Calculated properties

Task: estimate the ωB97M-V//ωB97X-D3(BJ) result for the gas-phase dissociation RuCp(dmpd)⁻ (rearranged) → Ru(dmpd)⁻ + Cp (dmpd: 2,4-dimethylpentadienyl) (remark: not checked against measurements; the ion is at best metastable).
Answer: dissociation energy at 0 K 4.38 eV

Q: What does ωB97M-V//ωB97X-D3(BJ) give for the gas-phase fragmentation [ZrHCl3]⁺ (rearranged structure) → Cl⁺ + ZrHCl2 (remark: not checked against measurements)?
A: The dissociation energy at 0 K is 8.21 eV.

Task: estimate the ωB97M-V//ωB97X-D3(BJ) result for the gas-phase dissociation Hf(EtCp)(NMe2)⁺ (rearranged) → Hf(EtCp)⁺ + NMe2 (remark: not checked against measurements; a ground state's spin is unsure; spin-contaminated).
Answer: dissociation energy at 0 K 4.50 eV

Q: What does ωB97M-V//ωB97X-D3(BJ) give for the gas-phase dissociation PMe⁺ → P⁺ + CH3 (remark: not checked against measurements)?
A: The dissociation energy at 0 K is 4.38 eV.

Task: estimate the ωB97M-V//ωB97X-D3(BJ) result for the gas-phase dissociation InMe(OH2)⁻ (in loosely held pieces) → In(OH2)⁻ (as loosely held pieces) + CH3 (remark: not checked against measurements).
Answer: dissociation energy at 0 K 2.08 eV

Q: What does ωB97M-V//ωB97X-D3(BJ) give for the gas-phase dissociation Sn(OH)(dmap)⁺ → Sn(dmap) + OH⁺ (dmap: 1-dimethylamino-2-propoxo) (remark: not checked against measurements)?
A: The dissociation energy at 0 K is 9.30 eV.

Task: estimate the ωB97M-V//ωB97X-D3(BJ) result for removal of one neutral iodine atom from gaseous AsHI⁻ to leave AsH⁻ (remark: not checked against measurements).
Answer: dissociation energy at 0 K 2.66 eV

Q: What does ωB97M-V//ωB97X-D3(BJ) give for the gas-phase dissociation Al(NH2)2⁺ → Al(NH2)⁺ + NH2 (remark: not checked against measurements)?
A: The dissociation energy at 0 K is 4.48 eV.